Formula  System  Functional  Remark  (+3/+2) charge transition level above the VBM of amorphous InGaZn$_{4}$O$_{7}$ [eV]  (+3/+1) charge transition level above the VBM of amorphous InGaZn$_{4}$O$_{7}$ [eV]
Ga_i point defect near the interface of a-HfO$_{2}$ on a-InGaZn$_{4}$O$_{7}$  distance to interface 2 = 0.1 Å, in a-HfO$_{2}$, CN(O) = 5 at q = +3, CN(O) = 5 at q = +1  HISS  one site in one model; one charge is only metastable; the same calculation in HSE06 missed its lab check  4.69  3.69